DFT results

- CaSrHfSnO6 (#47): r2SCAN (remark: doubtful) hole eff. mass (directional harmonic avg.) 1.210 m_0
- marcasite-type ruthenium diantimonide (#58): r2SCAN bulk elastic modulus 127 GPa